hexagonal SiC (silicon carbide) (P6₃mc), substitutional N on the C site at the C-core 30° Shockley partial in the basal plane, 4H polytype, Burgers vector 1/3⟨1-100⟩, line along ⟨11-20⟩, glide plane (0001), core structure: glide set, with its core atoms paired along the line, one defect per 12.3 Å of line by r2SCAN -> distance from N to its nearest atom (in the bulk, charge +1) 1.91 Å, Löwdin charge of N (in the bulk, charge +1) -0.87 e
cubic Al (aluminum) (Fm3̄m), 1/2⟨110⟩ edge dislocation with an N interstitial, slip vector 1/2⟨110⟩ on (111), line sense along ⟨112⟩, one defect per 9.8 Å of dislocation length by PBEsol -> distance from N to its nearest atom (in the bulk) 1.87 Å, Löwdin charge of N (in the bulk) -0.94 e
cubic Si (silicon) (Fd3̄m), N dopant at an Si lattice site, 1/2⟨110⟩{001} Lomer edge dislocation,, Burgers vector 1/2⟨110⟩, line along ⟨110⟩, glide plane (001), core structure: 5/7 ring, one defect per 15.4 Å of line by r2SCAN (remark: the crystal between the cell's cores is strongly sheared) -> distance from N to its nearest atom (at the core, charge +1) 1.91 Å, Löwdin charge of N (at the core, charge +1) -0.77 e, distance of its best site from the core's centre (charge +1) 4.0 Å, excess Voronoi volume of its best site in the clean core (charge +1) -10.9 %
Ge (Fd-3m), interstitial N at the 30° Shockley partial, Burgers vector 1/6⟨112⟩, line along ⟨110⟩, glide plane (111), core structure: glide set, with its core atoms paired along the line, one defect per 16.1 Å of line by r2SCAN -> distance from N to its nearest atom (in the bulk, charge -1) 1.78 Å, Löwdin charge of N (in the bulk, charge -1) -0.87 e
cubic Rh (rhodium) (Fm3̄m), nitrogen interstitial at the 60-degree dislocation with a 1/2⟨110⟩ Burgers vector, slip vector 1/2⟨110⟩ on (111), line sense along ⟨110⟩, one defect per 8.0 Å of dislocation length by PBEsol -> distance from N to its nearest atom (at the core) 1.88 Å, Löwdin charge of N (at the core) -0.50 e, distance of its best site from the core's centre 4.1 Å, excess Voronoi volume of its best site in the clean core 5.1 %